orthorhombic Zn6MgLa5 [Immm, #71] by r2SCAN => bulk modulus of elasticity 44.5 GPa
trigonal RbCsSeF6 [P3m1, #156] by r2SCAN => effective mass of electrons 2.00 m_e